First-principles data

With PBE+D3, we obtain for a 2D form of PbCdO2 (both in-plane lattice constants changed by +1%) (remark: doubtful) a VBM depth below vacuum of 3.97 eV.
With WC, we obtain for a 2D form of SnTiHf2S8 a VBM depth below vacuum of 6.30 eV.
With HSE06@PBE, we obtain for a 2D form of Hf3Se5Te (+0.8% uniaxial strain along the shortest lattice vector) a VBM depth below vacuum of 5.72 eV.
With hybrid DFT (HSE06), we obtain for a sheet of MoS3 (+1.5% uniaxial strain along a shortest lattice vector, other dimensions held) (remark: doubtful: the cells may differ in a second way, such as a distortion that only some of them made, so their differences needn't come from the stated change) a VBM depth below vacuum of 7.10 eV.
Calculations on a 2D form of BiSb3S3Te3 (both in-plane lattice constants changed by +6%) with hybrid DFT (HSE06) (remark: doubtful) yield a VBM depth below vacuum of 5.53 eV.
With DFT-LDA, we obtain for a 2D form of PbTe a VBM depth below vacuum of 4.60 eV.
Calculations on a sheet of BiSb3Te6 with RPBE yield a VBM depth below vacuum of 5.10 eV.
Calculations on a 2D form of ordered As2Se1.5S1.5 with r²SCAN+rVV10 (remark: doubtful) yield a VBM depth below vacuum of 5.58 eV.
With DFT (r2SCAN), we obtain for a 2D form of ordered InTe0.5Se0.5 (both in-plane lattice constants changed by +1.5%) (remark: doubtful) a VBM depth below vacuum of 5.69 eV.
Calculations on a sheet of Sn4S5Se3 (+1.2% biaxial strain in its plane) with HSE06@PBE (remark: doubtful) yield a VBM depth below vacuum of 6.69 eV.
Calculations on a 2D form of BiSb3S6 with DFT (PBEsol) (remark: doubtful: the cells may differ in a second way, such as a distortion that only some of them made, so their differences needn't come from the stated change) yield a VBM depth below vacuum of 5.46 eV.
Calculations on a 2D form of ordered Hf0.5Zr0.5Sn2S6 (+4% uniaxial strain along the shortest lattice vector, other dimensions fixed) with DFT (PBE) yield a VBM depth below vacuum of 6.86 eV.